Calculated properties

1. CHCHCCH2O(ads) → CCHCCH2O(ads) + H(ads) on the Ru(10-11) surface: harmonic transition-state theory on RPBE//rev-vdW-DF2 log10(k_f/s⁻¹) at 200 °C 6.2, log10(k_f/s⁻¹) at 300 °C 7.5, log10(k_f/s⁻¹) at 400 °C 8.3, lg(k_rev/s⁻¹) at 300 °C, site-normalised, unit coverages 5.8